First-principles data

Calculations on a (110)-oriented LaAgZn₂ surface (space group Fm3̄m) (7.2 Å film) with DFT (r2SCAN) yield a surface energy per unit area of 0.88 J/m2.
With HISS+SOC, we obtain for a (010)-oriented InBi surface (space group Pmmn) (8.5 Å film) a computed band gap E_g of 0.00 eV.
Calculations on a (010)-oriented CoPTe surface (space group P2₁/c) (14.4 Å film) with DFT (LDA) yield a work function Φ of 4.95 eV.
Calculations on a (112̄0)-oriented BaCuTeO₆ surface (space group P312) (5.1 Å film) with DFT (r2SCAN) yield a surface energy per unit area of 0.90 J/m2.
Calculations on Y₃Au₂Ge₄ (space group C2/m) with DFT (PBEsol) yield a minimum optical phonon frequency ω_min at the Γ point (imaginary modes negative) of 37.02 cm⁻¹.
Calculations on AsP (space group R3̄m) with rVV10 yield a cell volume per atom of 21.4 Å3/atom.
With rVV10, we obtain for the point defect Re_Bi in kawazulite (Bi₂Te₂Se) (1 in 14) (remark: doubtful: the cell isn't fully relaxed) a total spin moment per cell of 2 μB and a maximum spin magnetic moment on a single atom of 1.326 μB.
With MS0, we obtain for the point defect Sc_Sn (site 2 of 2) in SnS₂ (space group R3̄m) (1 in 12) a total spin moment per cell of 0.985 μB and a maximum spin magnetic moment on a single atom of 0.085 μB.